Calculated properties

compound & space group & case & theory & remark & result \\
\hline
AlB2N3 & Cmc2_1, no. 36 & neutral aluminum monovacancy, 48-atom supercell, elemental reference states & LDA & doubtful: it includes the strain energy of another functional's geometry & formation energy 6.8 eV \\
Cu2CdSnTe2S2 & Fmm2, no. 42 & - & PBEsol+D3(BJ) & doubtful: it includes the strain energy of another functional's geometry & formation energy -0.2 eV/atom \\
PdPb2 & I4/mcm, no. 140 & nickel on the palladium site, substitution level 1/8 & PBE & - & substitution energy 1.0 eV \\
ScCdInO4 & R3m & (11-20) surface, 5.1 Å film & LDA & - & electron affinity 4.2 eV \\